First-principles data

r²SCAN run on TlBiP2S7 (P2_1/c) finished: mean Bader charge on thallium atoms = 0.71 e, mean Bader charge on bismuth atoms = 1.47 e, mean Bader charge on phosphorus atoms = 1.58 e, mean Bader charge on sulfur atoms = -0.76 e
r²SCAN run on YScAg4 (Cmmm) finished: real dielectric function ε_1(633 nm) = 2.9, dielectric loss factor ε″ at 633 nm wavelength = 20